Simulation summary

When Ca₅Ag₄ (C2/m) is calculated with r²SCAN, the Im ε_inter at ħω = 3 eV is 2.7 and the Im ε_inter at ħω = 5 eV is 2.7.